First-principles data

| Compound | Symmetry | System | Method | Remark | net magnetization [Bohr magnetons per atom] |
|---|---|---|---|---|---|
| PtNi2 | C2/m | (100) surface, 3.9 Å film | r²SCAN | - | 0.9 |
| Pt-Ni compound PtNi₆ | R-3, no. 148 | - | PBEsol | - | 0.6 |
| Co3Cu4 | Imm2 | (110) surface, 10.1 Å film | r2SCAN+rVV10 | - | 0.8 |
| Ru2Co | P-3m1 | - | HSE06 | - | 1.1 |
| CrTe₂I | C2/m, no. 12 | sheet, 1-layer slab | HSE06+D3(BJ) | - | 0.8 |
| zirconium vanadium nitride ZrVN₂ | P4/mmm, no. 123 | - | LDA | - | 0.2 |
| Ti2IrO5 | C2/m | (001) surface, 9.7 Å film | HSE06 | - | 0.1 |
| W-Fe-Ni compound WFe₂Ni | I-4m2, no. 119 | (100) surface, thickness t = 5.4 Å | optB86b-vdW | - | 0.9 |
| Fe-Pt compound Fe₃Pt | R-3m, no. 166 | (0001) surface, thickness t = 3.4 Å | HSE06 | - | 2.4 |
| iron gallium germanide FeGaGe | Fddd, no. 70 | (010) surface, thickness t = 6.4 Å | r²SCAN | - | 0.8 |
| Re-Fe-Al-Ga compound Re₆Fe₆AlGa₃ | Fmm2, no. 42 | - | r²SCAN | - | 1.0 |
| NaCl-type ErS | - | - | SCAN+rVV10 | not the ground state | 1.2 |